DFT results

Formula & System & Functional & Remark & Result \\
\hline
substitutional W (Ru site, 0.2 Å deep) in Ru/Si-terminated RuSi(110) (CsCl prototype) & - & rev-vdW-DF2 & - & W z-coordinate relative to the top atoms of the clean slab (positive towards vacuum) -0.03 Å; shift of W from its lattice site 0.14 Å; nearest-neighbor W–Si distance 2.57 Å; nearest-neighbor W–Ru distance 2.92 Å; Bader charge on W 0.24 e; maximal displacement magnitude among host atoms 0.07 Å \\
W in place of one Si atom in the top plane of the Si-terminated MnP-type RhSi(011) surface & axis convention b < a < c & rev-vdW-DF2 & magnetic, but relaxed without spin & W z-coordinate relative to the top atoms of the clean slab (positive towards vacuum) 0.43 Å; shift of W from its lattice site 0.45 Å; nearest-neighbor W–Rh distance 2.47 Å; nearest-neighbor W–Si distance 2.69 Å; Bader charge on W 0.69 e; maximal displacement magnitude among host atoms 0.13 Å \\
Si-terminated NiSi2(111) with one Ni atom 3.8 Å below the surface replaced by W & - & rev-vdW-DF2 & - & W z-coordinate relative to the top atoms of the clean slab (positive towards vacuum) -3.76 Å; shift of W from its lattice site 0.05 Å; nearest-neighbor W–Si distance 2.45 Å; Bader charge on W -0.35 e; maximal displacement magnitude among host atoms 0.23 Å \\
one W atom filling a single Si vacancy 4.9 Å beneath the Ni/Si-terminated (111) facet of NiSi & axis convention b < a < c & rev-vdW-DF2 & - & W z-coordinate relative to the top atoms of the clean slab (positive towards vacuum) -4.53 Å; shift of W from its lattice site 0.46 Å; nearest-neighbor W–Ni distance 2.44 Å; nearest-neighbor W–Si distance 2.63 Å; Bader charge on W 0.70 e; maximal displacement magnitude among host atoms 0.58 Å \\
substitutional W impurity at a lattice site 4.6 Å beneath the (10-10) surface of Ru & - & rev-vdW-DF2 & - & W z-coordinate relative to the top atoms of the clean slab (positive towards vacuum) -4.58 Å; shift of W from its lattice site 0.01 Å; nearest-neighbor W–Ru distance 2.66 Å; Bader charge on W 0.81 e; maximal displacement magnitude among host atoms 0.04 Å \\
W in place of one Ir atom in the top plane of the Ir(100) surface & - & rev-vdW-DF2 & the real surface reconstructs, unlike this one & W z-coordinate relative to the top atoms of the clean slab (positive towards vacuum) 0.02 Å; shift of W from its lattice site 0.02 Å; nearest-neighbor W–Ir distance 2.63 Å; Bader charge on W 1.02 e; maximal displacement magnitude among host atoms 0.04 Å \\
one W atom filling a single Ru vacancy 4.2 Å beneath the Al/Ru-terminated (110) facet of RuAl & - & rev-vdW-DF2 & - & W z-coordinate relative to the top atoms of the clean slab (positive towards vacuum) -4.00 Å; shift of W from its lattice site 0.23 Å; nearest-neighbor W–Ru distance 2.59 Å; nearest-neighbor W–Al distance 2.68 Å; Bader charge on W -0.32 e; maximal displacement magnitude among host atoms 0.29 Å \\
W in place of one Si atom in the top plane of the Co/Si-terminated CoSi2(110) surface & W relaxes off the site & rev-vdW-DF2 & - & W z-coordinate relative to the top atoms of the clean slab (positive towards vacuum) 0.03 Å; shift of W from its lattice site 2.33 Å; nearest-neighbor W–Si distance 2.44 Å; nearest-neighbor W–Co distance 2.61 Å; Bader charge on W 0.24 e; maximal displacement magnitude among host atoms 0.30 Å \\